HSE06 ΔSCF predicts that a Si atom (bonded to 3 O at 1.62 to 1.64 Å and 1 Si at 2.41 Å; 1.2 Å from the defect's centre; 2.6 Å into the amorphous SiO2 from the interface) at an O vacancy (charge 0; 3.4 Å into the amorphous SiO2 from the interface) in a stack of SiO<sub>2</sub> on (110)-oriented Si (remark: atoms' shifts narrowly missed their lab check; one small model of the interface; the frozen core made Si's shifts 12% too large in test molecules) has an E<sub>B</sub>(Si 2p, with defect) − E<sub>B</sub>(Si 2p, same atom without defect) of -0.53 eV.